LDA gives a two-dimensional crystal of Bi2Te3 (space group R-3m) (1-layer slab) a directionally averaged hole effective mass (harmonic mean) of 0.507 m_e.

r2SCAN predicts that SnSiO4 (space group Pnc2) (remark: doubtful) has a directionally averaged hole effective mass (harmonic mean) of 1.939 m_e.

LDA predicts that a two-dimensional crystal of GaS (space group P-6m2) (1-layer slab) has a directionally averaged hole effective mass (harmonic mean) of 3.049 m_e.

optB88-vdW gives Zn5S4Se (space group R3m) a directionally averaged hole effective mass (harmonic mean) of 0.394 m_e.

PBE gives Cd2Hg2MgZn3Se8 (space group Cm) a directionally averaged hole effective mass (harmonic mean) of 0.131 m_e and a ΔE_mix vs. Pmm2 CdHgZn2Se4 and Pmm2 CdHgMg2Se4 of 1.460 meV per atom.

LDA predicts that Mg4SnGeSi2N8 (space group P1) has a directionally averaged hole effective mass (harmonic mean) of 1.880 m_e.

PBE gives ScAlPb4Nb2O12 (space group Amm2) (remark: doubtful) a directionally averaged hole effective mass (harmonic mean) of 0.534 m_e.

LDA (VWN) gives tetradymite (Bi2Te2S) (space group R-3m) (remark: doubtful: the gap is so narrow that the bands may be inverted) a directionally averaged hole effective mass (harmonic mean) of 0.138 m_e.